Computed values

Within DFT-r2SCAN, Zn5CdS4Se2 [P3m1, #156] is found to have a lattice constant a of 3.924 Å, a lattice constant c of 19.36 Å, a density of 4.666 g/cm³, a mean distance to the nearest neighbour of 2.363 Å, a shortest distance from Se to its first shell of neighbours of 2.430 Å and a longest distance from Se to its first shell of neighbours of 2.635 Å.
SnTi2O6 [P-31m, #162] was studied in DFT-HSE06, where its lattice constant a equals 4.996 Å, its lattice constant c equals 4.440 Å, its density equals 5.370 g/cm³ and its mean distance to the nearest neighbour equals 1.958 Å.
ordered AlP0.4Sb0.6 [I-4m2, #119] was studied in DFT-r2SCAN, where its lattice constant a equals 4.166 Å, its lattice constant c equals 29.47 Å, its density equals 3.649 g/cm³ and its mean distance to the nearest neighbour equals 2.518 Å.
Within DFT-r2SCAN, Mo [Im-3m] is found to have a lattice constant a of 3.150 Å, a density of 10.20 g/cm³, a mean distance to the nearest neighbour of 2.728 Å, a shortest distance from Mo to its first shell of neighbours of 2.728 Å and a longest distance from Mo to its first shell of neighbours of 2.728 Å. In experiments on Mo (Im-3m), a = 3.147 Å (bcc, 293 K) and the density is 10220 kg/m³ (>99% pure).
AlN [R3m] was studied in DFT-r2SCAN, where its lattice constant a equals 3.096 Å, its lattice constant c equals 37.68 Å, its density equals 3.265 g/cm³ and its mean distance to the nearest neighbour equals 1.890 Å. In the lab, AlN (wurtzite, P63mc) shows a density of 3.2 g/cm³ (technical-grade ceramic, approximate guide value).
Ti2AsS2 [C2/m, #12] was studied in r2SCAN+D3(BJ), where its lattice constant a equals 6.046 Å, its lattice constant b equals 3.494 Å, its lattice constant c equals 8.939 Å, its density equals 4.238 g/cm³, its mean distance to the nearest neighbour equals 2.442 Å and its mean distance from As to its 6 nearest neighbours equals 2.573 Å.
Al5AgTa2 [P4/mmm, #123] was studied in DFT-r2SCAN, where its lattice constant a equals 3.890 Å, its lattice constant c equals 8.592 Å, its density equals 7.723 g/cm³ and its mean distance to the nearest neighbour equals 2.751 Å.
calcium tungsten oxide (CaWO4) [I41/a, #88] was studied in DFT-HSE06, where its lattice constant a equals 5.262 Å, its lattice constant c equals 11.41 Å, its density equals 6.055 g/cm³, its mean distance to the nearest neighbour equals 1.893 Å, its shortest distance from O to its first shell of neighbours equals 1.780 Å and its longest distance from O to its first shell of neighbours equals 1.780 Å. Measurements on it find a = 5.25, c = 11.39 Å (scheelite) and a density of 6.06 g/cm³ (scheelite, 298 K).
Within DFT-r2SCAN, AgAlSe2 [P-4m2] (-1.2% biaxial strain in the (001) plane) is found to have a lattice constant a of 3.891 Å, a lattice constant c of 6.419 Å, a density of 5.003 g/cm³, a mean distance to the nearest neighbour of 2.465 Å, a shortest distance from Al to its first shell of neighbours of 2.404 Å and a longest distance from Al to its first shell of neighbours of 2.404 Å. In the lab, unstrained AgAlSe2 (chalcopyrite, I-42d) shows a density of 5.07 g/cm³ (X-ray).
GaAl2As3 [I-4m2] (at 3 GPa) was studied in DFT-r2SCAN, where its lattice constant a equals 3.967 Å, its lattice constant c equals 16.78 Å, its density equals 4.381 g/cm³, its mean distance to the nearest neighbour equals 2.426 Å, its shortest distance from Ga to its first shell of neighbours equals 2.429 Å and its longest distance from Ga to its first shell of neighbours equals 2.429 Å.
Within DFT-HSE06, RuLiF6 [P312, #149] is found to have a lattice constant a of 4.953 Å, a lattice constant c of 4.656 Å, a density of 3.727 g/cm³, a mean distance to the nearest neighbour of 1.885 Å, a shortest distance from Ru to its first shell of neighbours of 1.855 Å and a longest distance from Ru to its first shell of neighbours of 1.855 Å.
Within DFT-HSE06, ordered Ga0.6Al0.4P0.2As0.8 [R3m, #160] (-1.6% uniaxial strain along [11-20]) is found to have a lattice constant a of 3.986 Å, a lattice constant c of 48.98 Å, a density of 4.437 g/cm³, a mean distance to the nearest neighbour of 2.419 Å, a shortest distance from Al to its first shell of neighbours of 2.435 Å and a longest distance from Al to its first shell of neighbours of 2.460 Å.